DFT results

We ran PBE on PbSnO₃ (Pm3̄m) (at p = 20 GPa) and found that its lowest q = 0 optical phonon frequency ν_opt (minus sign if imaginary) is -90.09 cm-1.
We ran PBEsol on NaCuMgTe₂ (P4̄m2) and found that its lowest q = 0 optical phonon frequency ν_opt (minus sign if imaginary) is 42.79 cm-1.
When TiSi (Cmmm) is calculated with RPBE, the lowest q = 0 optical phonon frequency ν_opt (minus sign if imaginary) is 122.9 cm-1.
When CrB-type YGe (Cmcm) is calculated with PET-OMat-S (machine-learned potential), the lowest q = 0 optical phonon frequency ν_opt (minus sign if imaginary) is 99.30 cm-1.
We ran PBEsol on Cd₄SSeTe₂ (P4̄2m) and found that its lowest q = 0 optical phonon frequency ν_opt (minus sign if imaginary) is 37.92 cm-1.
When a sheet of SnO is calculated with PET-OMat-S (machine-learned potential), the lowest q = 0 optical phonon frequency ν_opt (minus sign if imaginary) is 103.8 cm-1.
We ran PET-MAD-S 1.6 (machine-learned potential) on ordered Hf₀.₅Ti₀.₅Ge (Cmmm) and found that its lowest q = 0 optical phonon frequency ν_opt (minus sign if imaginary) is -47.02 cm-1.
When wurtzite InAs (P63mc) is calculated with GFN1-xTB (tight binding), the lowest q = 0 optical phonon frequency ν_opt (minus sign if imaginary) is 15.28 cm-1.
We ran PBE+D3(BJ) on P (Cmce) (at p = 2 GPa) and found that its lowest q = 0 optical phonon frequency ν_opt (minus sign if imaginary) is 63.45 cm-1.
When Li₂TaNbO₆ (Cm) is calculated with MACE-MPA-0 (machine-learned potential), the lowest q = 0 optical phonon frequency ν_opt (minus sign if imaginary) is 32.66 cm-1.
We ran PET-OMat-S (machine-learned potential) on CuCo₂AuSn₂ (P3̄m1) and found that its lowest q = 0 optical phonon frequency ν_opt (minus sign if imaginary) is 67.85 cm-1.
When SnMoTe₄ (P2/m) is calculated with LDA, the lowest q = 0 optical phonon frequency ν_opt (minus sign if imaginary) is 51.02 cm-1.